First-principles data

Task: estimate the r²SCAN+rVV10 result for initially bare Si(111), with adatoms and rest atoms (2×2), after adsorbing 2.6 F per nm² (1.53 nm² cell) (remark: a rebuilt layer, which a real surface needn't reach; from a provisional projection).
Answer: mean ICOHP of the intact back bonds to Si before the modification (surface Si bonded to 1 F of the added atoms) -5.09 eV and mean ICOHP of the intact back bonds to Si after the modification (surface Si bonded to 1 F of the added atoms) -5.48 eV